First-principles data

Calculations on oxygen interstitial in an asymmetric Σ27 CSL boundary of fcc iridium, misorientation angle 35.4°, boundary planes (1 -4 1)/(-11 -4 5) (site at rank 16 of 123 in descending stability according to a machine-learned interatomic potential, solute atoms per area 1.06 nm⁻²) with DFT-r2SCAN (remark: the solute changed the boundary's structure) yield a shortest O-Ir contact of 1.97 Å, an oxygen solute charge by Bader partitioning of -0.90 e and a Voronoi cell volume of the O solute of 12.7 Å³.